Computed values

| Compound | Case | Theory | Remark | Result |
|---|---|---|---|---|
| InGaZnO4 (amorphous) | O atom (bonded to 1 In, 1 Ga and 2 Zn; 2.70 Å from the defect) at an O vacancy (charge +2; the missing O was bonded to 2 In, 1 Ga and 1 Zn; nearest metals Ga at 2.2 Å, Zn at 2.4 Å, In at 2.4 Å, In at 3.0 Å and Zn at 3.4 Å) | r²SCAN | not checked against measurements; a learned potential made the glass; without the cell's charged background, about 0.2 eV higher per unit of positive charge; with the core hole its sign may differ | initial-state O 1s binding-energy shift (relative to its element's mean in the defect-free film) 0.20 eV; initial-state O 1s binding-energy shift (relative to the same atom without the defect) 0.48 eV |
| amorphous indium gallium zinc oxide with an atomic ratio of In:Ga:Zn = 1:3:2 | O atom (bonded to 1 In and 2 Ga; 3.03 Å from the defect) at an O vacancy holding one H (charge -1; as H on metal; the missing O was bonded to 2 In and 1 Ga; nearest metals Ga at 1.8 Å, In at 1.8 Å, In at 2.0 Å, Ga at 3.2 Å and Ga at 3.2 Å) | r²SCAN | not checked against measurements; a learned potential made the glass; it may ionize in a larger cell; metals trap two of the electrons, and in HSE06 such forms are almost never as stable as charge +1; without the cell's charged background, about 0.2 eV higher per unit of positive charge; with the core hole its sign may differ | initial-state O 1s binding-energy shift (relative to its element's mean in the defect-free film) -0.10 eV; initial-state O 1s binding-energy shift (relative to the same atom without the defect) -0.23 eV |
| amorphous indium-gallium oxide (1:1 In:Ga) | O atom (bonded to 4 In; 3.72 Å from the defect) (the lower in shift of 2 such) at interstitial H (charge -1; as a hydroxyl; nearest metals In at 2.7 Å, In at 2.7 Å, Ga at 2.9 Å, In at 3.0 Å and In at 3.0 Å) | r²SCAN | not checked against measurements; a learned potential made the glass; metals trap two of the electrons, and in HSE06 such forms are almost never as stable as charge +1; without the cell's charged background, about 0.2 eV higher per unit of positive charge; with the core hole its sign may differ | initial-state O 1s binding-energy shift (relative to its element's mean in the defect-free film) 0.13 eV; initial-state O 1s binding-energy shift (relative to the same atom without the defect) 0.03 eV |
| amorphous indium gallium zinc oxide with an atomic ratio of In:Ga:Zn = 4:1:1 | O atom (bonded to 2 In, 1 Ga and 1 Zn; 3.88 Å from the defect) at an O vacancy (charge +2; the missing O was bonded to 3 In and 1 Zn; nearest metals Zn at 2.1 Å, In at 2.4 Å, In at 2.7 Å, In at 2.8 Å and Ga at 3.2 Å) | r²SCAN | not checked against measurements; a learned potential made the glass; includes a lasting rearrangement of the glass; without the cell's charged background, about 0.2 eV higher per unit of positive charge; with the core hole its sign may differ | initial-state O 1s binding-energy shift (relative to its element's mean in the defect-free film) -0.30 eV; initial-state O 1s binding-energy shift (relative to the same atom without the defect) -0.01 eV |
| amorphous indium gallium zinc oxide with an atomic ratio of In:Ga:Zn = 2:1:1 | O atom (bonded to 2 In and 1 Ga; 2.61 Å from the defect) at an O vacancy (charge +2; the missing O was bonded to 2 In and 2 Zn; nearest metals Zn at 1.8 Å, Zn at 2.1 Å, In at 2.3 Å, In at 2.7 Å and Ga at 3.3 Å) | r²SCAN | not checked against measurements; a learned potential made the glass; includes a lasting rearrangement of the glass; without the cell's charged background, about 0.2 eV higher per unit of positive charge; with the core hole its sign may differ | initial-state O 1s binding-energy shift (relative to its element's mean in the defect-free film) 0.18 eV; initial-state O 1s binding-energy shift (relative to the same atom without the defect) 0.18 eV |
| amorphous In-Zn oxide (In:Zn = 1:1) | O atom (bonded to 1 In and 3 Zn; 3.42 Å from the defect) at interstitial H (charge -1; as a hydroxyl; nearest metals Zn at 2.4 Å, Zn at 2.4 Å, Zn at 2.5 Å, In at 2.7 Å and In at 3.0 Å) | r²SCAN | not checked against measurements; a learned potential made the glass; it may ionize in a larger cell; metals trap two of the electrons, and in HSE06 such forms are almost never as stable as charge +1; without the cell's charged background, about 0.2 eV higher per unit of positive charge; with the core hole its sign may differ | initial-state O 1s binding-energy shift (relative to its element's mean in the defect-free film) -0.36 eV; initial-state O 1s binding-energy shift (relative to the same atom without the defect) -0.13 eV |
| a-Al2O3 on a-InGa3Zn2O8 | model's only O atom bonded to one Al, one Ga, one In and one Zn in the amorphous InGa3Zn2O8 in a stack | PBEsol on HSE06 geometries | atoms' shifts narrowly missed their lab check; one small model of the interface | initial-state O 1s binding-energy shift (relative to the mean line inside the amorphous InGa3Zn2O8) -0.47 eV |
| amorphous indium-gallium oxide (1:2 In:Ga) | O atom (neighbours Ga at 1.86 Å (which has 4 O), Ga at 1.91 Å (4 O), In at 2.16 Å (5 O)), defect-free quenched configuration #1 | r²SCAN | not checked against measurements; a learned potential made the glass | initial-state O 1s binding-energy shift (relative to its element's mean in the defect-free film) 0.42 eV |
| amorphous indium-zinc oxide (1:5 In:Zn) | O atom (bonded to 1 In and 3 Zn; 3.40 Å from the defect) at an O vacancy (charge +2; the missing O was bonded to 2 In and 2 Zn; nearest metals In at 1.8 Å, Zn at 2.2 Å, Zn at 2.5 Å, In at 2.9 Å and Zn at 3.2 Å) | r²SCAN | not checked against measurements; a learned potential made the glass; without the cell's charged background, about 0.2 eV higher per unit of positive charge; with the core hole its sign may differ | initial-state O 1s binding-energy shift (relative to its element's mean in the defect-free film) -0.18 eV; initial-state O 1s binding-energy shift (relative to the same atom without the defect) -0.16 eV |
| amorphous indium gallium zinc oxide with an atomic ratio of In:Ga:Zn = 3:1:2 | O atom (bonded to 1 In, 1 Ga and 2 Zn; 2.86 Å from the defect) at an O vacancy (charge 0; the missing O was bonded to 1 In, 1 Ga and 2 Zn; nearest metals Ga at 1.8 Å, Zn at 1.9 Å, Zn at 2.4 Å, In at 2.5 Å and In at 3.4 Å) | r²SCAN | not checked against measurements; a learned potential made the glass; with the core hole its sign may differ | initial-state O 1s binding-energy shift (relative to its element's mean in the defect-free film) 0.72 eV; initial-state O 1s binding-energy shift (relative to the same atom without the defect) 0.11 eV |
| amorphous indium gallium zinc oxide with an atomic ratio of In:Ga:Zn = 1:1:2 | O atom (bonded to 1 Ga and 2 Zn; 2.81 Å from the defect) at interstitial H (charge -1; as H on metal; nearest metals Zn at 1.7 Å, In at 1.9 Å, Zn at 3.2 Å, Ga at 3.3 Å and Ga at 3.3 Å) | r²SCAN | not checked against measurements; a learned potential made the glass; usually not the lowest form at this charge; without the cell's charged background, about 0.2 eV higher per unit of positive charge; with the core hole its sign may differ | initial-state O 1s binding-energy shift (relative to its element's mean in the defect-free film) -0.26 eV; initial-state O 1s binding-energy shift (relative to the same atom without the defect) 0.04 eV |
| Ga2O3 (amorphous) | O atom (bonded to 3 Ga; 2.50 Å from the defect) at an O vacancy holding two H (charge 0; as two H on metals; the missing O was bonded to 3 Ga; nearest metals Ga at 1.7 Å, Ga at 1.9 Å, Ga at 2.1 Å, Ga at 2.9 Å and Ga at 3.2 Å) | r²SCAN | not checked against measurements; a learned potential made the glass; with the core hole its sign may differ | initial-state O 1s binding-energy shift (relative to its element's mean in the defect-free film) 0.14 eV; initial-state O 1s binding-energy shift (relative to the same atom without the defect) 0.08 eV |
| amorphous In-Ga oxide (In:Ga = 3:1) | O atom (bonded to 2 In and 1 Ga; 2.75 Å from the defect) at an O vacancy holding one H (charge +1; as H on metal; the missing O was bonded to 3 In and 1 Ga; nearest metals Ga at 1.8 Å, In at 2.3 Å, In at 2.4 Å, In at 2.8 Å and In at 3.7 Å) | r²SCAN | not checked against measurements; a learned potential made the glass; without the cell's charged background, about 0.2 eV higher per unit of positive charge; with the core hole its sign may differ | initial-state O 1s binding-energy shift (relative to its element's mean in the defect-free film) 0.50 eV; initial-state O 1s binding-energy shift (relative to the same atom without the defect) 0.13 eV |
| In2O3 (amorphous) | O atom (bonded to 3 In; to 4 In without the defect; 1.78 Å from the defect) at an O vacancy (charge +2; the missing O was bonded to 4 In; nearest metals In at 2.1 Å, In at 2.2 Å, In at 2.9 Å, In at 3.0 Å and In at 3.9 Å) | r²SCAN | not checked against measurements; a learned potential made the glass; without the cell's charged background, about 0.2 eV higher per unit of positive charge; with the core hole its sign may differ | initial-state O 1s binding-energy shift (relative to its element's mean in the defect-free film) 0.27 eV; initial-state O 1s binding-energy shift (relative to the same atom without the defect) 0.37 eV |
| amorphous In-Ga-Zn oxide (In:Ga:Zn = 4:2:3) | O atom (bonded to 1 In and 2 Zn; 3.23 Å from the defect) at an O vacancy holding one H (charge +1; as H on metal; the missing O was bonded to 2 In and 2 Zn; nearest metals Zn at 1.8 Å, Zn at 1.9 Å, In at 2.0 Å, In at 2.6 Å and In at 3.7 Å) | r²SCAN | not checked against measurements; a learned potential made the glass; without the cell's charged background, about 0.2 eV higher per unit of positive charge; with the core hole its sign may differ | initial-state O 1s binding-energy shift (relative to its element's mean in the defect-free film) -0.45 eV; initial-state O 1s binding-energy shift (relative to the same atom without the defect) 0.00 eV |
| amorphous In-Ga-Zn oxide (In:Ga:Zn = 1:2:1) | O atom (bonded to 2 Ga and 1 Zn; 3.55 Å from the defect) at an O vacancy (charge +2; the missing O was bonded to 1 In and 2 Ga; nearest metals Ga at 2.0 Å, In at 2.4 Å, Ga at 2.6 Å, Zn at 2.6 Å and In at 3.2 Å) | r²SCAN | not checked against measurements; a learned potential made the glass; includes a lasting rearrangement of the glass; without the cell's charged background, about 0.2 eV higher per unit of positive charge; with the core hole its sign may differ | initial-state O 1s binding-energy shift (relative to its element's mean in the defect-free film) 0.17 eV; initial-state O 1s binding-energy shift (relative to the same atom without the defect) 0.05 eV |
| amorphous indium gallium zinc oxide with an atomic ratio of In:Ga:Zn = 2:1:2 | O atom (neighbours Ga at 1.78 Å (which has 4 O), Ga at 1.85 Å (4 O), In at 2.16 Å (6 O); 2.92 Å from the defect) at an O vacancy (charge +2; the missing O was bonded to 1 In and 2 Ga; nearest metals Ga at 2.6 Å, In at 2.7 Å, Ga at 2.8 Å, Zn at 3.3 Å and Ga at 3.3 Å) | r²SCAN | not checked against measurements; a learned potential made the glass; without the cell's charged background, about 0.2 eV higher per unit of positive charge; with the core hole its sign may differ | initial-state O 1s binding-energy shift (relative to its element's mean in the defect-free film) 0.07 eV; initial-state O 1s binding-energy shift (relative to the same atom without the defect) 0.32 eV |
| amorphous indium gallium zinc oxide with an atomic ratio of In:Ga:Zn = 5:1:6 | O atom (neighbours In at 2.14 Å (which has 5 O), In at 2.14 Å (5 O), In at 2.20 Å (5 O), Zn at 2.33 Å (4 O); 2.58 Å from the defect) at an O vacancy holding two H (charge 0; as two H on metals; the missing O was bonded to 3 In; nearest metals In at 2.0 Å, In at 2.4 Å, In at 2.5 Å, In at 2.6 Å and In at 3.1 Å) | r²SCAN | not checked against measurements; a learned potential made the glass; includes a lasting rearrangement of the glass; with the core hole its sign may differ | initial-state O 1s binding-energy shift (relative to its element's mean in the defect-free film) 0.29 eV; initial-state O 1s binding-energy shift (relative to the same atom without the defect) -0.46 eV |
| amorphous In-Ga-Zn oxide (In:Ga:Zn = 3:2:1) | O atom (bonded to 3 In and 1 Ga; 3.30 Å from the defect) at an O vacancy (charge 0; the missing O was bonded to 2 In and 2 Ga; nearest metals In at 1.9 Å, Ga at 2.2 Å, In at 2.3 Å, Ga at 2.4 Å and In at 2.9 Å) | r²SCAN | not checked against measurements; a learned potential made the glass; with the core hole its sign may differ | initial-state O 1s binding-energy shift (relative to its element's mean in the defect-free film) 0.24 eV; initial-state O 1s binding-energy shift (relative to the same atom without the defect) 0.04 eV |
| amorphous gallium-zinc oxide (1:2 Ga:Zn) | O atom (bonded to 4 Zn; 3.73 Å from the defect) at interstitial H (charge +1; as a hydroxyl; nearest metals Ga at 2.4 Å, Zn at 2.5 Å, Zn at 2.5 Å, Zn at 2.6 Å and Zn at 2.8 Å) | r²SCAN | not checked against measurements; a learned potential made the glass; includes a lasting rearrangement of the glass; without the cell's charged background, about 0.2 eV higher per unit of positive charge; with the core hole its sign may differ | initial-state O 1s binding-energy shift (relative to its element's mean in the defect-free film) 0.02 eV; initial-state O 1s binding-energy shift (relative to the same atom without the defect) 0.08 eV |
| amorphous indium-zinc oxide (1:3 In:Zn) | O atom (bonded to 2 In and 2 Zn; to 2 In and 3 Zn without the defect; 2.84 Å from the defect) at interstitial H (charge -1; as a hydroxyl; nearest metals Zn at 2.3 Å, Zn at 2.4 Å, In at 2.7 Å, Zn at 2.7 Å and Zn at 2.8 Å) | r²SCAN | not checked against measurements; a learned potential made the glass; it may ionize in a larger cell; metals trap two of the electrons, and in HSE06 such forms are almost never as stable as charge +1; without the cell's charged background, about 0.2 eV higher per unit of positive charge; with the core hole its sign may differ | initial-state O 1s binding-energy shift (relative to its element's mean in the defect-free film) -0.09 eV; initial-state O 1s binding-energy shift (relative to the same atom without the defect) -0.34 eV |